Simulation summary

α-cristobalite SiO2(101) with 4.9 single silanols per nm², band of the C-H stretch of CH bonded to two C and Hf (4 modes per cell) at the reacting site after the step O-H* + Hf(MeCp)2Me(OMe) → O-Hf(MeCp)Me(OMe)* + MeCpH, 1.6 nm² cell by r2SCAN+rVV10 (remark: the product may have lower forms) → mean bond distance of the stretching bonds 1.082 Å, bond-projected interatomic force constant in Cartesian coordinates 33.4 eV/Å²